Computed values

Formula; Symmetry; System; Method; Remark; Result
haidingerite (CaHAsO₄·H₂O); -; Si(As); r2SCAN+rVV10 with HSE06 band edges; further charges may be stable; photoluminescence linewidth at 300 K for recombination of a conduction-band electron with the defect in charge state 0 0.84 eV
alpha-Al2O3; R-3c; Gd on Al's site; r2SCAN with HSE06 band edges; -; photoluminescence linewidth at 300 K for recombination of a conduction-band electron with the defect in charge state +1 0.90 eV